{"formula": "LiTaTeO6", "sg": "No. 146", "xc": "DD-RSH-CAM with spin-orbit coupling", "computed band gap [eV]": 5.67}
{"formula": "Ag2MgSiTe4", "sg": "No. 121", "xc": "r2SCAN meta-GGA", "computed band gap [eV]": 0.97}
{"formula": "KBaGdWO6", "sg": "No. 216", "xc": "HSE06 hybrid DFT", "computed band gap [eV]": 3.87}
{"formula": "ZnBeO2", "sg": "No. 33", "xc": "HSEsol", "computed band gap [eV]": 4.81}
{"formula": "SrIr2O6", "sg": "No. 162", "xc": "HSE06 hybrid DFT", "computed band gap [eV]": 1.35}
{"formula": "Cs2NiCl5", "sg": "No. 123", "xc": "r2SCANh", "computed band gap [eV]": 1.61}
{"formula": "CaMn4O8", "sg": "No. 14", "xc": "r2SCAN+U", "computed band gap [eV]": 1.40}
{"formula": "YAgTe2", "sg": "No. 113", "xc": "r2SCANh", "computed band gap [eV]": 1.60}